Simulation summary

L12 Ni3Pt [#221] by SCAN (remark: doubtful: it includes the strain energy of another functional's geometry) → formation energy from the elements -0.1 eV/atom
monoclinic Re1 W3 [#10] by PET-OMAD-S (machine-learned potential) → formation energy from the elements 0.0 eV/atom
In1 Te1, 2D form by r2SCAN+rVV10 (remark: doubtful: it includes the strain energy of another functional's geometry) → formation energy from the elements -0.4 eV/atom
monoclinic Co1 Fe1 Mn1 Ni2 [#7], superlattice, 2/2 stacking by MACE-MPA-0 (machine-learned potential) → formation energy from the elements 0.0 eV/atom
tetragonal Al1 As4 Ga1 In2 [#115] by DFT-PBE (remark: doubtful: it includes the strain energy of another functional's geometry) → formation energy from the elements -0.3 eV/atom
orthorhombic Al2 As2 Bi1 In2 Sb1 [#25], superlattice, 2/2 stacking by BLYP+D3(BJ) → formation energy from the elements -0.2 eV/atom
Al2MnNi [P4/mmm] by DFT (LDA) (remark: doubtful: it includes the strain energy of another functional's geometry) → formation energy from the elements -0.4 eV/atom
GaZnSb [F-43m] by DFT-PBEsol → formation energy from the elements 0.2 eV/atom
orthorhombic Ag2 Ga1 In1 Se4 [#17], superlattice, 2/2 stacking by SevenNet-0 (machine-learned potential) → formation energy from the elements -0.4 eV/atom
rhombohedral Mg3 S4 Se2 Zn3 [#146], superlattice, 1/1 stacking by PET-MAD-S 1.6 (machine-learned potential) → formation energy from the elements -1.3 eV/atom
monoclinic Ge1 Ni1 Ru1 Si1 [#6] by MACE-MPA-0 (machine-learned potential) → formation energy from the elements -0.4 eV/atom
ZnCdO2 [P-4m2] by DFT-PBE (remark: doubtful: it includes the strain energy of another functional's geometry) → formation energy from the elements -1.2 eV/atom
CrFeCN [P3m1], 2 + 2 superlattice by BLYP (remark: doubtful: it includes the strain energy of another functional's geometry) → formation energy from the elements -0.1 eV/atom
Cr3Si-type Mo3Pt by DFT-PBEsol (remark: doubtful: it includes the strain energy of another functional's geometry) → formation energy from the elements -0.1 eV/atom
cubic Ag1 Li2 Sb1 [#216] by PET-OMAD-S (machine-learned potential) → formation energy from the elements -0.5 eV/atom
CeLaTa2SeS [P4mm], 1 + 1 superlattice by MS2 → formation energy from the elements -0.7 eV/atom
KLaTi2O6 [Pmm2] by SevenNet-0+D3(BJ) (machine-learned potential) → formation energy from the elements -3.2 eV/atom
monoclinic Ag2 In1 Sn1 [#10], superlattice, 3/3 stacking by PET-OMat-S (machine-learned potential) → formation energy from the elements 0.0 eV/atom
PtSeTe [P3m1] by rSCAN (remark: doubtful: it includes the strain energy of another functional's geometry) → formation energy from the elements -0.4 eV/atom
monoclinic N2 O1 Si1 Zr1 [#9] by DFT-PBE → formation energy from the elements -1.8 eV/atom
orthorhombic In1 N3 Sc2 [#71] by DFT-PBE → formation energy from the elements -1.1 eV/atom
Sb1 Sc1 Te3, 2D form by PBE+D3(BJ) → formation energy from the elements -0.6 eV/atom
rhombohedral K1 Na1 Nb1 O6 Ta1 [#146], superlattice, 1/1 stacking by BLYP → formation energy from the elements -2.8 eV/atom
rhombohedral C2 Cd1 O6 Zn1 [#155], superlattice, 2/2 stacking by MACE-MPA-0 (machine-learned potential) → formation energy from the elements -1.5 eV/atom